Calculated properties

With HSE06 on r2SCAN+rVV10 geometries, we obtain for a free-standing (01-11) film of 6 cation layers cut from hexagonal (P-3m1) La2O3 (-2% biaxially strained bare slab, indexed to a 3.9 × 3.9 × 6.1 Å cell) (remark: not checked against measurements) a specific surface energy (mean of both faces, relative to the equally strained crystal) of 0.64 J m-2, an energy relative to the bulk hexagonal (P-3m1) phase without strain of 189.3 meV per cation, an energy of the equally strained crystal that it was cut from relative to the bulk hexagonal (P-3m1) phase without strain of 14.2 meV per cation and an absolute difference in E_vac between the top and bottom surfaces of 0.00 eV.
With HSE06 on r2SCAN+rVV10 geometries, we obtain for a free-standing (111) film of 2 cation layers cut from non-polar orthorhombic (Pbcn) HfO2 (indexed on a 4.9 × 5.7 × 5.2 Å cell, bare) (remark: not checked against measurements) a specific surface energy (mean of both faces) of 1.33 J m-2, a relative energy with the bulk monoclinic (P21/c) phase set to zero of 1063.3 meV per cation, a bulk energy difference ΔE, parent phase minus monoclinic (P21/c) phase of 65.5 meV per cation and an absolute difference in E_vac between the top and bottom surfaces of 0.00 eV.
With one-shot HSE06 on r2SCAN+rVV10 orbitals and geometries, we obtain for a freestanding (111)-oriented film of cubic ZrO2 (P-43m, 5 cation layers thick) (at +1.5% biaxial strain, bare, held to its symmetry) (remark: not checked against measurements; keeps its phase only while its symmetry is held) a specific surface energy (mean of both faces, relative to the equally strained crystal) of 1.21 J m-2 and an energy relative to the unstrained bulk monoclinic (P21/c) phase of 493.0 meV per cation.
Calculations on a free-standing (100) film of 6 cation layers cut from cubic (fluorite, Fm-3m) CeO2 (with 1 NH3 taken up on each face per 29 Å² cell) with PBEsol on r2SCAN+rVV10 geometries (remark: not checked against measurements) yield a specific surface energy (mean of both faces, relative to the crystal and free NH3 at 0 K) of 1.18 J m-2, an energy relative to the bulk cubic (fluorite, Fm-3m) phase and free NH3 at 0 K of 361.1 meV per cation and an average adsorption energy E_ads per NH3 molecule, referenced to the clean slab (negative if favourable) of -0.846 eV.
With optB88-vdW//rev-vdW-DF2, we obtain for the (001) face of PtSi (space group #62) (outer planes as cut: Si/Si/Pt/Pt at depths of 0.0/1.0/1.7/2.3 Å, axes: 5.7 × 3.6 × 6.0 Å) (remark: not checked against measurements) a specific surface energy (at mid-range chemical potentials) of 1.85 J m-2.
Calculations on a free-standing α-Al2O3(0001) thin film (corundum, R-3c, 8 cation layers) (orientation given for a 4.8 × 4.8 × 13.0 Å bulk cell, 1 × 2 nitrogen atoms replacing 1 × 3 oxygen atoms per 20 Å² cell on each face) with r2SCAN+rVV10 (remark: not checked against measurements; it may have no barrier to the lower form; only metastable) yield a specific surface energy (mean of both faces, relative to the crystal and free NH3 and H2O at 0 K) of 8.53 J m-2, an energy relative to the bulk α (corundum, R-3c) phase and free NH3 and H2O at 0 K of 1300.0 meV per cation, a formation energy from the clean slab per 2 N substituted for 3 O (NH3 consumed, H2O released, negative if exothermic) of 7.778 eV, an excess energy over the most stable geometry identified for the same slab of 11 meV per cation, an absolute difference in E_vac between the top and bottom surfaces of 1.21 eV and an ionisation energy minus that of the adsorbate-free film (taken from the bulk valence band edge, mean of both sides) of 1.43 eV.
With r2SCAN+rVV10, we obtain for a free-standing (010) film of 6 cation layers cut from polar orthorhombic (Pca21) Hf0.5Zr0.5O2 (polar axis c, Hf and Zr in alternate planes, at -1.5% biaxial strain, bare) (remark: not checked against measurements) a specific surface energy (mean of both faces, relative to the equally strained crystal) of 2.28 J m-2, an energy relative to the unstrained bulk monoclinic (P21/c) phase of 669.0 meV per cation, an excess energy of the equally strained parent bulk over the zero-strain bulk monoclinic polymorph (P21/c) of 58.9 meV per cation and an absolute difference in E_vac between the top and bottom surfaces of 0.00 eV.
Calculations on the (100) surface of TiN (space group Fm-3m) (unreconstructed) with r2SCAN+rVV10 on rescaled PBEsol geometries (remark: not checked against measurements) yield a specific surface energy of 1.80 J m-2.
With PBEsol on r2SCAN+rVV10 geometries, we obtain for an unsupported ultrathin film of rutile-phase TiO2 (P42/mnm) consisting of 6 cation planes parallel to (101) (unpassivated) (remark: not checked against measurements) a specific surface energy (mean of both faces) of 1.13 J m-2 and an absolute difference in E_vac between the top and bottom surfaces of 0.01 eV.
Calculations on the (210) face of AlRu (space group #221) (outer planes as cut: Al/Ru/Al/Ru at depths of 0.0/0.7/1.3/2.0 Å) with optB88-vdW//rev-vdW-DF2 (remark: not checked against measurements) yield a specific surface energy (at mid-range chemical potentials) of 2.16 J m-2.
Calculations on a free-standing wurtzite (P6_3mc) ZnO(11-20) slab with 10 cation layers (1 O adsorbed as peroxide per 29 Å² cell on each surface) with one-shot HSE06 on r2SCAN+rVV10 orbitals and geometries (remark: not checked against measurements) yield a specific surface energy (mean of both faces, relative to the crystal and free O2 at 0 K) of 1.62 J m-2, an excess energy over bulk wurtzite (space group P63mc) and isolated O2 at 0 K of 294.3 meV per cation, a peroxide formation energy per added O, referenced to the clean slab and O2 (negative = exothermic) of 1.055 eV and an ionisation energy minus that of the adsorbate-free film (taken from the bulk valence band edge, mean of both sides) of 0.44 eV.
Calculations on the (111) face of HfSi (space group #62) (outer planes as cut: Si/Hf/Hf/Si at depths of 0.0/0.3/0.6/0.9 Å, axes: 6.9 × 3.8 × 5.2 Å) with RPBE//rev-vdW-DF2 (remark: not checked against measurements) yield a specific surface energy of 1.96 J m-2.